Calculated properties

MgAg2In in Fm-3m / r²SCAN (remark: not checked against measurements; the lattice has imaginary phonons at 295 K in one or more functionals) / ρ₀λ product (constant mean free path approximation) 12.1 ×10⁻¹⁶ Ω m²